Simulation summary

Compound & Symmetry & System & Functional & Remark & Surface formation energy [J m-2] & expt. \\
\hline
Zn3O2S & #44 & (100) facet, 6.9 Å film & MACE-MPA-0 (machine-learned potential) & - & 0.52 & - \\
beta-tin-type indium monoantimonide & - & (100) facet, 11.9 Å film & DFT-r2SCAN & - & 0.39 & - \\
distrontium copper trioxide (Sr2CuO3) & #71 & (001) facet, 12.7 Å film & MACE-MPA-0 (machine-learned potential) & - & 0.51 & - \\
iron hemiboride (Fe2B) & #140 & (101) facet, 8.0 Å film & DFT-r2SCAN & doubtful: it includes the strain energy of another functional's geometry & 2.63 & - \\
Fe-Co-Ni compound Fe2CoNi & #44 & (100) facet, 4.9 Å film & DFT-PBE & - & 2.17 & - \\
monoclinic zinc tungsten oxide & - & (001) facet, 10.0 Å film & DFT-PBE & - & 0.80 & - \\
GdS & Fm-3m & (110) surface, 5.9 Å film & DFT-PBEsol & not the ground state & 1.22 & - \\
Ti2HfCN2 & #139 & (110) facet, 4.4 Å film & DFT-PBE & doubtful: it includes the strain energy of another functional's geometry & 1.45 & - \\
Hg3SeTe2 & #119 & (100) facet, 4.5 Å film & PET-OMat-S+D3(BJ) (machine-learned potential) & - & 0.24 & - \\
Cs2BrCl & R-3m & (11-20) surface, 7.5 Å film & DFT-PBE & doubtful: it includes the strain energy of another functional's geometry & 0.17 & - \\
Cd2HgS2Se & #156 & (11-20) facet, 6.4 Å film & WC & doubtful: it includes the strain energy of another functional's geometry & 0.34 & - \\
Ga3AlAs4 & P3m1 & (11-20) surface, 6.1 Å film & CHGNet 0.3.0+D3(BJ) (machine-learned potential) & - & 0.54 & - \\
ZrTaMo & Cmmm & (010) surface, 6.9 Å film & DFT-PBE & - & 1.82 & - \\
rock-salt indium mononitride & #225 & (110) facet, 9.8 Å film & DFT-PBE & - & 1.36 & - \\
Hg2STe & #160 & (11-20) facet, 4.3 Å film & DFT-PBE & - & 0.05 & - \\
magnesium hafnium nitride (MgHfN2) & #122 & (110) facet, 8.6 Å film & PET-OMat-S (machine-learned potential) & - & 1.77 & - \\
KLaTi2O6 & I-42m & (100) surface, 8.3 Å film & DFT-PBE & - & 0.79 & - \\
B11 TiAg & #129 & (100) facet, 7.2 Å film & DFT (LDA) & doubtful: it includes the strain energy of another functional's geometry & 2.04 & - \\
calcium cadmium fluoride (CaCdF4) & #12 & (100) facet, 12.5 Å film & PBEsol+D3 & doubtful: it includes the strain energy of another functional's geometry & 0.69 & - \\
disilver monofluoride (Ag2F) & #164 & (10-10) facet, 12.5 Å film & DFT-PBE & doubtful: it includes the strain energy of another functional's geometry & 0.47 & - \\
vacancy-ordered double perovskite Rb2PdCl6 & Fm-3m & (111) surface, 5.7 Å film & vdW-DF & doubtful: it includes the strain energy of another functional's geometry & 0.22 & - \\
alpha-quartz SiO2 & P3121 & (0001) surface, 9.2 Å film & RPBE & doubtful: it includes the strain energy of another functional's geometry & 2.08 & SiO2 (quartz, P3121): mean surface energy 0.78 J/m² (powder) \\
zirconium titanium nitride (ZrTi2N3) & #71 & (010) facet, 4.4 Å film & DFT-PBE & - & 1.28 & - \\
gallium aluminum arsenide (GaAl4As5) & #8 & (010) facet, 6.0 Å film & DFT-r2SCAN & - & 0.89 & - \\
zinc-blende CdS & F-43m & (110) surface, 12.6 Å film & PBE+D3(BJ) & doubtful: it includes the strain energy of another functional's geometry & 0.54 & - \\
HfCu & Pm-3m & (110) surface, 9.0 Å film & PET-MAD-S 1.6 (machine-learned potential) & - & 1.86 & - \\
potassium platinum silicide (K2PtSi2) & #164 & (11-20) facet, 5.7 Å film & DFT-PBE & doubtful: the cells may differ in a second way, such as a distortion that only some of them made, so their differences needn't come from the stated change & 0.17 & - \\
BaZn2P2 & I4/mmm & (100) surface, 5.9 Å film & r2SCAN+SOC & doubtful: it includes the strain energy of another functional's geometry & 0.98 & - \\
beta-molybdenum digermanide & - & (001) facet, 4.1 Å film & DFT-PBEsol & - & 1.69 & - \\
Ta2C & Fd-3m & (001) surface, 8.8 Å film & DFT-PBE & - & 2.31 & - \\
LiAlO2 & P41212 & (001) surface, 7.9 Å film & PET-OMat-S (machine-learned potential) & - & 1.59 & - \\
wurtzite indium monoarsenide & #186 & (11-20) facet, 8.5 Å film & DFT (LDA) & - & 0.57 & InAs (F-43m): surface energy 0.43 J/m² (single crystal, (110) face, indentation) \\